Calculated properties

| Crystal | Space group | Functional | Remark | ΔE_f [eV per atom] |
|---|---|---|---|---|
| Mo₄AlGeC₂ | P-6m2 | PET-MAD-S 1.6 (machine-learned potential) | - | -0.14 |
| V2MoRu | Fm-3m | DFT-LDA | - | -0.25 |
| ordered Cd₀.₂₅Zn₀.₇₅Se₀.₂₅S₀.₇₅ | Amm2 | HSE | - | -0.87 |
| AlSnSeS | Ima2 | HSE | - | -0.71 |
| BeSe₂ | C2/m | PBEsol+D3(BJ) | doubtful: it includes the strain energy of another functional's geometry | -0.22 |
| Lu₃ScIn₄ | I4/mmm | optPBE-vdW | - | -0.38 |
| Ti2VPt | P4/mmm | RPA@r²SCAN | - | -0.53 |
| ZnGaAlSO₃ | P1 | HSE | - | -1.88 |
| ordered Mg₀.₅Cd₀.₅O | Pmmn | DFT-LDA | - | -2.10 |
| Ag3TaS2Te2 | C2 | DFT-LDA | doubtful: it includes the strain energy of another functional's geometry | -0.22 |
| Hf3NbC4 | Pm-3m | DFT-LDA | - | -0.94 |
| MgRh5 | P-62m | HSE | - | -0.14 |